Computed values

wurtzite AlN:Hf with 6.25% cation-site substitution and 2.08% of cation sites vacant for charge compensation ((0001) film at 0% biaxial strain, one quasi-random Al44Hf3N48 cell, lowest unconstrained path found for polarization reversal in 48 formula units) was studied in DFT (PBEsol) (remark: not checked against measurements), where its ferroelectric switching barrier equals 78.5 meV per formula unit.
Within DFT (PBEsol), hexagonal wurtzite AlN with a cation-site Ti fraction of 2.08% and an anion-site C fraction of 2.08% (stress-free, one quasi-random Al47TiCN47 cell, uniform polarization reversal through the layered hexagonal structure) (remark: not checked against measurements) is found to have a ferroelectric switching barrier of 182.8 meV per formula unit, an energy of the polarization-reversed state with respect to the starting state, for a fixed dopant arrangement of 7.3 meV per formula unit and a P_s along c (ΔP/2) of 132.8 μC cm⁻².